When tetragonal (P42/nmc) ZrO2 with Al on 6.25% of the cation sites, Gd on 6.25% of the cation sites and compensating vacancies on 3.12% of the O sites (stress-free, one quasi-random Zr28Al2Gd2O62 cell) is calculated with HSE06 on r2SCAN+rVV10 geometries (remark: not checked against measurements; a more distorted form of the stress-free polar phase is lower; 4f levels left out), the highest occupied electronic level measured from that of the polar Pca2_1 structure, with energies lined up at the anions is -0.05 eV and the conduction-band-minimum shift from the polar Pca21 phase's value, anion-aligned is 0.56 eV.
When Al(CH3)Br2(a) → AlBr2(a) + CH3(a) on the molybdenum (111) surface is calculated with harmonic transition-state theory on RPBE//rev-vdW-DF2, the log10 of the forward rate constant in s⁻¹ at 200 °C is 6.0, the log10 of the forward rate constant in s⁻¹ at 300 °C is 7.1, the log10 of the forward rate constant in s⁻¹ at 400 °C is 7.9, the log10 of the backward rate constant in site⁻¹ s⁻¹ at 300 °C and unit coverages is 7.7 and the log10 of the reactive sticking coefficient at 300 °C is 0.0.
When tungsten at the gallium position (W_Ga) in ordered Ga0.125Al0.875N (space group Cm) (ordered alloy) is calculated with DD-RSH-CAM, the shortest W–N separation, defect charge 0 is 2.00 Å, the off-centre displacement of the W atom at charge 0 is 0.20 Å, the shortest W–N separation, defect charge -2 is 2.11 Å and the off-centre displacement of the W atom at charge -2 is 0.24 Å.
We ran PBEsol on rescaled r2SCAN geometries on a freestanding NW (wire axis ∥ [110], D = 0.47 nm) of TiAl (space group P4/mmm) (indices of the four-atom cell, 3 atoms per repeat, as Al2Ti) (remark: not checked against measurements; the relaxation wasn't fully converged) and found that its excess energy with respect to bulk at 0 K with metallic aluminum as the reference for surplus atoms is 1.706 eV/atom and its excess energy per unit nominal surface area at 0 K with metallic aluminum as the reference for surplus atoms is 2.01 J m-2.
When sulfur at the carbon position (S_C) in 4H-SiC (most stable configuration of each charge state) is calculated with HSE06 hybrid DFT (remark: not checked against measurements), the ΔEf (q = +1, EF = E_VBM) at a hydrostatic volume change ΔV/V0 = -1.5% is 222 meV, the ΔEf (q = +1, EF = E_VBM) at a hydrostatic volume change ΔV/V0 = +1.5% is -218 meV, the formation enthalpy change of the defect in charge state +1 with -2% equibiaxial strain in the (001) plane, Fermi energy at the valence-band edge is 627 meV, the formation enthalpy change of the defect in charge state +1 with +2% equibiaxial strain in the (001) plane, Fermi energy at the valence-band edge is -469 meV, the formation enthalpy change of the defect in charge state +1 with uniaxial loading along [100] to -1% strain, preferred orientation, Fermi energy at the valence-band edge is 164 meV and the formation enthalpy change of the defect in charge state +1 with uniaxial loading along [100] to +1% strain, preferred orientation, Fermi energy at the valence-band edge is -84 meV.
We ran r2SCAN meta-GGA on Ta at the coincidence interface of Mo(110) with Ru(0001) (one solute atom per 1.05 nm², matched at 15:16 surface cells, rotated by 24.7°, Ru strained by 3% and 0.9%) (remark: this method missed its lab check; an idealized interface, with no sites tried inside the Ru) and found that its Rice-Wang embrittlement energy per solute atom, signed negative for embrittlers and positive for cohesion enhancers, solute ending up on the Ru fracture surface is 0.99 eV and its W_sep(segregated) − W_sep(clean), solute on the Ru free surface is 0.15 J m-2.
We ran PBE0-D3(BJ)/SMD//B3LYP-D4 on the aqueous cleavage of the Si-C bond of SiF3-CH3 (a cluster model of a low-k organosilicate) by HF2⁻ (2 further explicit waters, etchant at 1 mol/L, associative path) (remark: this method missed its lab check; in ωB97M-V/SMD it lies below a neighboring minimum, so is no barrier from that side) and found that its G(TS2) − G(separated reactants) for the Si–F bond-forming and H-transfer step at 25 °C is 49.7 kJ/mol.
We ran ωB97M-V//r2SCAN+rVV10 on Si2H6 adsorbed on methylated amorphous SiO2 (a model of SiOCH), with 2.8 Si-CH3 and 1.4 OH per nm² (1.45 nm² cell) (remark: not checked against measurements; one patch of a glass that a learned potential made; the slab may have a lower form) and found that its molecular ΔE_ads (negative for binding) is -0.47 eV.